At the HSE06 level, a Sc interstitial defect in elemental silicon (charge +1, spin 1, about C3v symmetry, nucleus: Si with 4 Si at 2.31 to 2.44 Å and 1 Sc at 2.55 Å, 2.55 Å from the atom with the most spin) (remark: the ground state is unsure) shows a Voronoi spin population of the atom of 0.055 electrons, a N$_s$↑ − N$_s$↓ in the atom's PAW sphere of -0.001 electrons, a p contribution to the site's PAW-sphere spin magnetisation of 0.003 electrons and an atomic d spin population ρ$_d$ (PAW sphere) of 0.006 electrons.